Computed values

Crystal, System, Theory, Remark, Magnitude of the difference between its faces' vacuum levels [eV], "Change in ionisation energy from the bare film (from the bulk band edge, mean of both faces) [eV]"
6-cation-layer unsupported (010) slab of polar Pmn2_1 HfO2, "indexed on a 3.4 × 5.1 × 3.8 Å cell, with 2 H2O taken up on each face per 26 Å² cell", HSE06 on r2SCAN+rVV10 geometries, not checked against measurements; sensitive to the arrangement of H, 0.01, -2.03